Computed values

With r2SCAN meta-GGA, we obtain for the Ba-Au compound Ba4Au (No. 141) a heat of formation of -0.3 eV per atom.

With r2SCAN+rVV10, we obtain for cesium barium thallium antimonide (Cs2BaTlSb2) (No. 26) a heat of formation of -0.7 eV per atom.

Calculations on sodium thorium phosphide (Na2ThP2) (No. 164) with r2SCAN meta-GGA yield a heat of formation of -1.0 eV per atom.

Calculations on LaCo2Ru (R-3m) with r2SCAN meta-GGA yield a heat of formation of 0.0 eV per atom.

With r2SCAN meta-GGA, we obtain for the Co-Ni-Pt compound CoNiPt2 (No. 123) a heat of formation of -0.1 eV per atom.

With r2SCAN meta-GGA, we obtain for lithium protactinium uranium selenide (Li3Pa2USe6) (No. 12) a heat of formation of -1.5 eV per atom.

With r2SCAN meta-GGA, we obtain for YHTe (No. 187) a heat of formation of -1.3 eV per atom.

Calculations on Cm2Br5 (No. 11) with r2SCAN+rVV10 yield a heat of formation of -2.0 eV per atom.